Simulation summary

- O(2×2)/Ru(0001) surface with hcp-site O at 1/4 ML coverage, F atom (bonded to S, and to Ru of the surface; one of 2 alike) of intact adsorbed SF4, 0.99 nm⁻² coverage: r2SCAN ΔSCF on r2SCAN+rVV10 geometries (remark: not checked against measurements; at best metastable, as a reacted form is lower; a bond of the surface opens) ΔE_B(F 1s) + Φ(adsorbate-free surface), relative to gaseous SF₄ F bonded to S at 1.66 Å -3.71 eV, initial-state part of the F 1s shift (relative to F bonded to S in gaseous SF4, F-S 1.66 Å, after adding the adsorbate-free surface's work function) 0.02 eV, final-state (screening) part of the F 1s shift (relative to F bonded to S in gaseous SF4, F-S 1.66 Å, after adding the adsorbate-free surface's work function) -3.73 eV
- clean wurtzite ZnO(101̄0), F atom (bonded to 2 Zn of the surface) of reacted ClF3 (split into ClF2 (on O and Zn) and F (on Zn)), 0.75 nm⁻² coverage: HSE06 ΔSCF on r2SCAN+rVV10 geometries (remark: not checked against measurements; other products may be lower) E_B(F 1s) minus mean E_B of the 3 F bonded to Cl in gaseous ClF₃ -4.35 eV